Calculated properties

clean Cu(100) surface, As atom (bonded to 3 H, and to Cu of the surface) of intact adsorbed AsH3, coverage 0.99 per nm² by RPBE ΔSCF on r2SCAN+rVV10 geometries (remark: not checked against measurements) => As 3d5/2 BE shift from As with 3 bonded H neighbors in AsH3 vapor (WF of the adsorbate-free surface added) -1.77 eV